Calculated properties

compound; symmetry; system; functional; remark; result
VHf6As2; P31m; Zr substituting for Hf (12-fold site), on 1 of 18 sublattice sites; PBEsol; -; substitution energy -0.05 eV
AlAg6; R-3; (11-20) facet, thickness t = 3.8 Å; MS0; doubtful: it includes the strain energy of another functional's geometry; surface energy 1.08 J/m2